Q: What does PBEsol give for RuMo5Al2 [P-4m2]?
A: The second-order elastic constant C33 is 475.9 GPa, the second-order elastic constant C44 is 102.6 GPa, the Poisson's ratio (Voigt–Reuss–Hill average) is 0.281, the polycrystalline longitudinal sound velocity is 6.757 km/s, the transverse acoustic velocity vT in polycrystalline form is 3.732 km/s and the Debye temperature derived from elastic moduli is 505.6 K.

Task: estimate the HISS result for zinc-blende indium(III) antimonide [#216] (-2% [110] uniaxial strain).
Answer: theoretical direct band gap 0.696 eV, strain energy 3.214 meV/atom and stress along the uniaxial loading direction (positive for tension) -1.500 GPa
Measurements on unstrained InSb (zincblende, F-43m) find a band gap of 0.18 eV (298 K).